When As1 Fe1 N1 Th1 (#129) is calculated with r2SCAN meta-GGA, the rms displacement along one axis at 298 K (Th) is 0.064 Å and the rms displacement along one axis at 298 K (N) is 0.074 Å.
When TaGe2 (P6222) is calculated with r2SCAN meta-GGA, the rms displacement along one axis at 298 K (Ta) is 0.055 Å and the rms displacement along one axis at 298 K (Ge) is 0.066 Å.
We ran r2SCAN+rVV10 on ordered ZnTe₀.₈Se₀.₂ (#156) and found that its rms displacement along one axis at 298 K (Zn) is 0.123 Å, its rms displacement along one axis at 298 K (Te) is 0.108 Å and its rms displacement along one axis at 298 K (Se) is 0.103 Å.
We ran r2SCAN meta-GGA on BiIrO4 (C2/c) and found that its rms displacement along one axis at 298 K (Bi) is 0.081 Å, its rms displacement along one axis at 298 K (Ir) is 0.053 Å and its rms displacement along one axis at 298 K (O) is 0.083 Å.
We ran r2SCAN+rVV10 on As3 Ga3 In2 S3 (#25) and found that its rms displacement along one axis at 298 K (In) is 0.114 Å, its rms displacement along one axis at 298 K (Ga) is 0.102 Å, its rms displacement along one axis at 298 K (As) is 0.096 Å and its rms displacement along one axis at 298 K (S) is 0.131 Å.
We ran r2SCAN+U on Ca1 O10 P2 V2 (#43) and found that its rms displacement along one axis at 298 K (Ca) is 0.097 Å, its rms displacement along one axis at 298 K (V) is 0.063 Å, its rms displacement along one axis at 298 K (P) is 0.060 Å and its rms displacement along one axis at 298 K (O) is 0.083 Å.
When Al1 F6 In1 V1 (#149) is calculated with r2SCAN+U, the rms displacement along one axis at 298 K (In) is 0.175 Å, the rms displacement along one axis at 298 K (Al) is 0.115 Å, the rms displacement along one axis at 298 K (V) is 0.116 Å and the rms displacement along one axis at 298 K (F) is 0.142 Å.
When S5 Sn4 (#87) is calculated with r2SCAN+rVV10, the rms displacement along one axis at 298 K (Sn) is 0.112 Å and the rms displacement along one axis at 298 K (S) is 0.125 Å.
When Sr2GaAlSe5 (Cmc21) is calculated with r2SCAN+rVV10, the rms displacement along one axis at 298 K (Sr) is 0.110 Å, the rms displacement along one axis at 298 K (Ga) is 0.099 Å, the rms displacement along one axis at 298 K (Al) is 0.108 Å and the rms displacement along one axis at 298 K (Se) is 0.104 Å.
When sodium sulfate-III is calculated with r2SCAN meta-GGA, the rms displacement along one axis at 298 K (Na) is 0.142 Å, the rms displacement along one axis at 298 K (S) is 0.091 Å and the rms displacement along one axis at 298 K (O) is 0.134 Å.
When Al2 Te6 Zn3 (#146) is calculated with r2SCAN+rVV10, the rms displacement along one axis at 298 K (Zn) is 0.126 Å, the rms displacement along one axis at 298 K (Al) is 0.112 Å and the rms displacement along one axis at 298 K (Te) is 0.108 Å.
When BiAlO3 (Pmc21) is calculated with r2SCAN meta-GGA, the rms displacement along one axis at 298 K (Bi) is 0.078 Å, the rms displacement along one axis at 298 K (Al) is 0.065 Å and the rms displacement along one axis at 298 K (O) is 0.079 Å.